Computed values

## tetragonal HfO2:Lu,Nb (P42/nmc, 6.25% Lu and 6.25% Nb relative to all cations), fully relaxed Hf28Lu2Nb2O64 supercell, one special quasi-random structure
DFT-r2SCAN results
remark: not checked against measurements
calculated band gap E_g (counting any defect levels): 3.8 eV

## Sc-doped zinc-blende AlN (50% of cations replaced), fully relaxed Al24Sc24N48 supercell, one special quasi-random structure
DFT-r2SCAN results
remark: the same calculation in HSE06 missed its lab check
calculated band gap E_g (counting any defect levels): 3.1 eV

## polar o-phase HfO2 with Zr on 25% of cation sites, the dopants occupying neighbouring cation planes one after another, perpendicular to the Pca2_1 c axis, no applied stress, Hf24Zr8O64 supercell, polarization reversed uniformly by way of the tetragonal phase
HSE06 on r2SCAN+rVV10 geometries results
calculated band gap E_g (at the transition state): 6.2 eV

## tetragonal (P42/nmc) HfO2 with Be on 6.25% of the cation sites and compensating vacancies on 3.12% of the O sites, stress-free, one quasi-random Hf30Be2O62 cell
r2SCAN+rVV10 results
remark: not checked against measurements; the tetragonal cell is distorted, and is tetragonal only on average
calculated band gap E_g (counting any defect levels): 4.6 eV